Calculated properties

We ran HSE12s on Cu2HgGeS3Te in Cm (remark: doubtful) and found that its hole mass (harmonic mean over directions) is 0.366 m_e. We ran r2SCAN+D3(BJ) on AuPS2 in Pm (biaxially strained by +1% in the (100) plane) and found that its volume is 22 Å³/atom. We ran r2SCAN meta-GGA on PdNiIn2 in P4/mmm and found that its resistivity from phonons at 300 K (in the basal plane) is 9.410 μΩ cm, its resistivity from phonons at 300 K (along c) is 10.74 μΩ cm, its electron-phonon coupling constant λ is 0.422 and its electrons' mean free path at 300 K is 11.82 nm. When KMoCl6 in R-3 is calculated with PET-OMat-S (machine-learned potential), the shear modulus (Hill average) is 2.95 GPa, the Young's modulus (Hill average) is 7.62 GPa, the elastic constant C11 is 10.75 GPa, the elastic constant C12 is 3.43 GPa, the elastic constant C13 is 3.61 GPa and the elastic constant C33 is 12.12 GPa. When TaNi2Cu in P4/mmm is calculated with OFR2, the density of states within about 0.2 eV of the Fermi level is 1.013 states/eV per atom and the mean Fermi velocity is 2.380 10⁵ m/s. We ran DFT (PBEsol) on RbLiZnS2 in C2/c and found that its volume is 22 Å³/atom. We ran HSE06+D3(BJ) on TiAs2O6Br2 in P-3 (remark: doubtful: the cells may differ in a second way, such as a distortion that only some of them made, so their differences needn't come from the stated change) and found that its computed smallest direct gap is 3.521 eV. We ran DFT (PBEsol) on RuPb in Pm-3m (remark: doubtful) and found that its density of states within about 0.2 eV of the Fermi level is 0.287 states/eV per atom. When Ti2SiC in P4/mmm (+0.5% [100] uniaxial strain) is calculated with SevenNet-l3i5 (machine-learned potential), the volume is 14 Å³/atom. We ran HSE06 hybrid DFT on TiPtHg in P4/nmm and found that its volume is 18 Å³/atom. When Cs3P in P6/mmm is calculated with DFT-LDA, the volume is 57 Å³/atom. When AlN in P42/mnm is calculated with HSE06 hybrid DFT, the computed band gap is 5.2 eV. Experiment gives AlN (adamantine, P63mc) a band gap of 6.2 eV (300 K). We ran DFT (PBEsol) on Mg5ZnO6 in P4/mmm (+3% biaxial strain in the (001) plane) (remark: without LO-TO splitting) and found that its highest zone-center phonon is 670 cm-1. We ran DFT-LDA on CsScTe2 in Ama2 (remark: doubtful: it includes the strain energy of another functional's geometry) and found that its formation energy is -1.1 eV/atom. When Cu2InAlSe4 in I-4 (ε_biax = +1.5% in the (001) plane, all other strains zero) is calculated with DD-PBE0, the computed band gap is 1.1 eV. We ran TM on Sr2Fe2OS2Br2 in I4/mmm and found that its density of states within about 0.2 eV of the Fermi level is 0.242 states/eV per atom, its spin polarisation near the Fermi level is -31.11 % and its largest spin moment on one atom is 3.431 μB. When Hg3ZnSeTe3 in Cm is calculated with DFT-LDA (remark: doubtful: it includes the strain energy of another functional's geometry), the formation energy is -0.2 eV/atom. When PtAuIn in Imma is calculated with PET-OMat-S (machine-learned potential), the formation energy is -0.3 eV/atom. When BaRh2As in R-3m is calculated with HSE06 hybrid DFT, the elastic constant C13 is 37.93 GPa, the elastic constant C33 is 112.9 GPa, the elastic constant C44 is 9.64 GPa, the Poisson's ratio (Hill average) is 0.361, the longitudinal speed of sound in a polycrystal is 3.777 km/s and the transverse speed of sound in a polycrystal is 1.762 km/s. When PdNiSn4 in P4/mmm (P = 4 GPa) is calculated with vdW-DF3-opt1, the density of states within about 0.2 eV of the Fermi level is 0.423 states/eV per atom. We ran HSE06 hybrid DFT on Ti4ZnInN2 in P-6m2 (-1% [1-100] uniaxial strain) and found that its computed band gap is 0.0 eV. When Sn2Ge3SiN8 in R3m (-1.5% [0001] uniaxial strain) is calculated with DFT (PBEsol), the computed smallest direct gap is 1.656 eV. We ran r2SCAN meta-GGA on ZrZn in Pm-3m (remark: doubtful) and found that its resistivity at 300 K is 28 μΩ cm. We ran HSE06 hybrid DFT on CsLiCdO2 in C2/m and found that its computed smallest direct gap is 3.117 eV. When SrPdNi4 in P-6m2 is calculated with PET-OMat-S (machine-learned potential), the shear modulus (Hill average) is 51.51 GPa, the Young's modulus (Hill average) is 133.5 GPa, the elastic constant C11 is 157.6 GPa, the elastic constant C12 is 68.97 GPa, the elastic constant C13 is 80.98 GPa and the elastic constant C33 is 216.8 GPa. When MoPt2-type VPt2 (biaxially strained by +1% in the (001) plane) is calculated with MEAM (force field), the lowest optical phonon at the zone centre (negative if imaginary) is 114.5 cm⁻¹. When Ag2Bi2SeTe3 in C2/m is calculated with HISS, the computed smallest direct gap is 0.719 eV and the hole mass (harmonic mean over directions) is 0.218 m_e. When Al5PAs3Sb in R3m is calculated with r2SCAN+D3(BJ)-ATM, the volume is 23 Å³/atom. We ran revTPSS on CsCo2P2 in I4/mmm and found that its density of states within about 0.2 eV of the Fermi level is 0.476 states/eV per atom. When Mg3Hg2ZnTe6 in P3m1 is calculated with PET-MAD-S 1.6 (machine-learned potential), the formation energy is -0.7 eV/atom. When Au2CaGeSe2Te2 in C2 is calculated with rev-vdW-DF2 (remark: doubtful: it relaxed to a cell whose proportions differ from the given one's by over 8%), the volume is 29 Å³/atom. When MgScRh in I4mm is calculated with r2SCAN meta-GGA, the formation energy is -0.6 eV/atom.